Simulation summary

formula, symmetry, method, remark, result
zirconium tantalum carbide ZrTa₂C₂, Immm, DFT-r2SCAN, -, V/N 13.9 Å³ per atom
NiAs (10-10) [P6₃/mmc] on a CaS (100) [Fm-3m] substrate, -, r2SCAN+rVV10 with HSE06 band edges, this method failed a lab check: a barrier's change between two metals on one substrate, E_c − E_F at the interface 2.09 eV; E_F − E_v at the interface 1.31 eV